DFT results

Task: estimate the r²SCAN result for PbBiO2I (space group C2/m).
Answer: density ρ 8.36 g/cm^3, formation energy with respect to competing phases -44 meV/atom and atomization energy per atom 3.63 eV per atom

Task: estimate the HSE06 result for strontium dioxide (space group #139).
Answer: computed minimum direct band gap 4.68 eV